β-Si3N4(0001) surface with 6.0 Cl atoms and 6.0 NH groups per nm², etch step (*N)2(*NH)SiCl + HCl(g) → (*N)(*NH)SiCl2 + *NH (HCl breaking the Si-N back bond (to *N)), 1.50 nm² cell
functional: rev-vdW-DF2//r²SCAN+rVV10
remark: not checked against measurements
initial-state adsorption energy Ead (negative for binding): -0.16 eV
ΔEr for the best of the sites examined (separated reactants to product): 0.93 eV

amorphous InGaZnO4 with 6.9 OH per nm², band of the twist of SiH2 bonded to N and O (one mode per cell) at the reacting site before the step O-SiH2(NEt2)* + H2O → O-SiH2(OH)* + HNEt2 (earlier: SiH2(NEt2)2 binds at O-H and loses NEt2 as HNEt2), 1.2 nm² cell
functional: r²SCAN+rVV10
remark: not checked against measurements; one small patch, and a learned potential made the glass
integrated IR absorption intensity per cell, polarised along the surface normal: 0.8 km/mol

HF2⁻-mediated Si–N bond breaking in the Si(NH2)3-NH2 cluster model of silicon nitride in water, no further explicit waters, etchant at 1 mol/L, an alternative to the lowest path found, associative path
functional: r²SCAN-D4/SMD//B3LYP-D4
remark: this method missed its lab check; with so few waters the barrier may be far off; ωB97M-V's Si-N barriers are far below those from measured etch rates
Gibbs free energy of activation ΔG‡ at 25 °C for the greatest climb from the reactants or any previously reached minimum: 67.7 kJ mol⁻¹

hafnia (HfO2) [Pca2_1], Si(Hf)-Ta(Hf), charge -2, spin 1/2, about C1 symmetry, nucleus: Ta with 7 O at 1.99 to 2.34 Å, part of the defect and with the most spin
functional: PBEsol on HSE06 geometries
remark: transition-metal guests' couplings missed their lab check; much of the isotropic part may be the PAW potential's error; the PAW potential made test molecules' isotropic parts too large; the electron may be partly the host's own; the orbital term is left out, and may be large; the isotropic part lacks core polarization
isotropic hyperfine interaction parameter for tantalum-181: -277 MHz